{"formula": "orthorhombic Cd₄SnS₅", "sg": "Imm2, #44", "xc": "r2SCAN meta-GGA", "remark": "doubtful", "m_e* [m_e]": 0.63}